First-principles data

| Crystal | Space group | System | Functional | Remark | Result |
|---|---|---|---|---|---|
| 4H-SiC | - | C-on-Si antisite neighboring a Si-on-C antisite, 4H polytype, charge +1, spin 1/2, on the hexagonal site of C and the quasi-cubic site of Si, about Cs symmetry, nucleus: Si with 1 C at 1.84 Å and 3 Si at 2.21 to 2.27 Å, part of the defect and with the most spin | PBEsol on HSE06 geometries | - | site spin magnetisation (Voronoi-cell integration) 0.223 electrons |
| monoclinic HfO2 | P21/c | Ir on Hf's site, charge +2, spin 3/2, about C1 symmetry, nucleus: Ir with 6 O at 1.86 to 2.01 Å, part of the defect and with the most spin | hybrid DFT (HSE06) | the ground state is unsure | site spin magnetisation (Voronoi-cell integration) 1.641 electrons; local s-channel spin population (PAW-sphere projection) 0.094 electrons; p-projected spin magnetization within the atom's PAW sphere 0.012 electrons; d-orbital spin population in the atom's PAW sphere 1.645 electrons; f-orbital spin population in the atom's PAW sphere 0.001 electrons |
| HfZrO4 | Pc | F on O's site next to Sc on Hf's site, polar orthorhombic phase, Hf and Zr in alternate (001) planes, charge -1, spin 1/2, on the O site with 2 Hf and 1 Zr at a mean 2.11 Å, about C1 symmetry, nucleus: Sc with 6 O at 2.11 to 2.34 Å and 1 F at 2.13 Å, part of the defect, 3.97 Å from the atom with the most spin | PBEsol on HSE06 geometries | - | site spin magnetisation (Voronoi-cell integration) 0.004 electrons |